{"formula": "NiSiSe(010) surface", "sg": "Pca21", "case": "11.4 Å film", "xc": "HSE06", "electron affinity χ [eV]": 4.99}
{"formula": "LiGaSi2O6", "sg": "C2/c", "case": "(001) surface, 9.9 Å film", "xc": "LDA", "electron affinity χ [eV]": 4.39}